Calculated properties

Calculations on a neutral In vacancy (site 1 of 2) in InTe (R3m) (under +1.2% of biaxial strain in the (0001) plane, 28-atom cell, In-rich) with LDA (remark: doubtful: it includes the strain energy of another functional's geometry) yield a formation energy of 1.8 eV.

Calculations on a free-standing 2D crystal of PbBrI (No. 156) (1 layer) with LDA yield a formation energy of -1.0 eV/atom.

Calculations on MgZnO2(11-20) (No. 156) (6.5 Å film) with MACE-MPA-0 (machine-learned potential) yield a surface energy of 1.1 J/m2.

Calculations on a free-standing 2D crystal of 2H-tin(IV) sulfide (1 layer) with LDA yield an electron affinity of 5.5 eV. Experimentally, SnS2 (P-3m1) has an electron affinity of 4.16 eV (single crystal, 300 K, slight surface contamination, possible band bending, XPS and IPES).

Calculations on InGaSSe (No. 160) with PET-OMAD-S+D3(BJ) (machine-learned potential) yield an elastic constant C44 of 6.32 GPa and a Poisson's ratio (Hill average) of 0.332.

Calculations on MnFeNi2(110) (No. 47) (8.3 Å film) with PBE yield a density of states within about 0.2 eV of the Fermi level of 0.733 states/eV per atom, a spin polarisation near the Fermi level of -48.78 % and a largest spin moment on one atom of 3.741 μB.

Calculations on a sheet of W3S4Se2 (Cm) (1 layer) with optB88-vdW (remark: doubtful) yield an ionization potential of 5.5 eV.

With PBE, we obtain for a Na_Hf center in HfZr2N3 (No. 59) (1 in 4) a density of states within about 0.4 eV of the Fermi level of 0.269 states/eV per atom.